Calculated properties

We ran DFT-LDA on ScCuS2 (space group R-3m) and found that its electron effective mass is 0.69 m_e.